{"compound": "tetragonal Mn₃Co(101) surface", "space_group": "I4/mmm, no. 139", "system": "outermost layer half a layer of Mn, subsurface Mn, Mn and Co", "method": "DFT-r2SCAN", "tensile surface stress averaged over directions [N/m]": 1.2}
{"compound": "gamma′-Ni₃Al(110) surface", "system": "outermost layer half a layer of Ni, subsurface NiAl", "method": "DFT-r2SCAN", "tensile surface stress averaged over directions [N/m]": 1.7}